Calculated properties

* Ta2NbVO10 (space group P-4m2): TM (remark: doubtful: the cells may differ in a second way, such as a distortion that only some of them made, so their differences needn't come from the stated change) E$_{mix}$ (ref. TaVO$_{5}$ and TaNbO$_{5}$, both P4/n) 13.57 meV per atom